Calculated properties

According to transition-state theory on optB88-vdW//r²SCAN+rVV10, the reaction WOCl4 → WOCl3* + Cl* (with one of the surface's O pulled off it and onto the W in the product's settled form) on non-crystalline Al₂O₃ with 7.2 surface OH groups per square nanometer (in-plane cell area 1.11 nm², pressure of the gas 10 Pa) (remark: r2SCAN+rVV10 missed its lab check on sticking probabilities; a higher saddle may lie on the way; includes a surface proton's move; one patch of a glass that a learned potential made; other bonds change too; the product can fall back, so it assumes a further step that takes 1 s; the slab has a lower form; with estimated vibrations) has a log10 of the net rate per site in s⁻¹ at 150 °C, ignoring competing reactions of 3.9, a log10 of the net rate per site in s⁻¹ at 250 °C, ignoring competing reactions of 3.6, a log10 of the net rate per site in s⁻¹ at 350 °C, ignoring competing reactions of 1.5 and a log10 of the net rate per site in s⁻¹ at 450 °C, ignoring competing reactions of -0.8.
According to DD-RSH-CAM, Cu on Ge's site in GeSi3 (P-4m2) (an ordered alloy) (remark: this charge state isn't settled) has a nearest-neighbour Cu–Si distance, charge state +1 of 2.35 angstrom and a Cu dopant offset from the lattice site at q = +1 of 0.05 angstrom.
According to r2SCAN meta-GGA, an In atom (bonded to 6 O; 3.73 Å from the defect) at an O vacancy holding two H (charge 0; as two H on metals; the missing O was bonded to 2 In and 2 Zn; nearest metals In at 2.2 Å, In at 2.2 Å, Zn at 2.6 Å, Zn at 3.1 Å and In at 3.7 Å) in amorphous In-Ga-Zn oxide (In:Ga:Zn = 2:1:2) (remark: not checked against measurements; a learned potential made the glass; with the core hole its sign may differ) has an initial-state In 1s core-level shift (CLS) from the mean In binding energy in the defect-free film of 0.09 eV and an In 1s binding energy shift in the initial-state approximation, relative to the same atom without the defect of 0.10 eV.
According to PBEsol on r²SCAN geometries, substitutional Si on the Ta site in amorphous Ta₂N (site average) (remark: not checked against measurements; a learned potential made the glass; some hops don't start from their lowest state; sites were chosen for an easy hop of the host's atom) has a migration energy for exchange with a neighbouring Ta vacancy of 0.27 eV.